| Crystal | Space group | Theory | Result |
|---|---|---|---|
| Co₄Ni₇Pt | P1̄, triclinic | r2SCAN meta-GGA | mean atomic volume 11 A^3/atom |
| MnO2 | I4/m | r2SCAN+U | in-plane (ab) electron effective mass 2.7 m₀; c-axis electron effective mass 1.4 m₀ |
| Bi₂Sr₂Zn | Ibam, orthorhombic | r2SCAN+rVV10 | closest Zn–Bi contact distance 2.82 Å; closest Sr–Zn contact distance 3.26 Å |
| Cl₂ILa | P2₁/m, monoclinic | r2SCAN+rVV10 | electron density-of-states effective mass 16 m₀; effective density of states in the conduction band at 300 K 1.6e+21 per cm³; energy separation between the two lowest conduction bands 0.00 eV; valence-band hole effective mass 2.1 m₀; hole density-of-states effective mass 3.1 m₀; effective density of states at the valence band edge at 300 K 1.4e+20 per cm³ |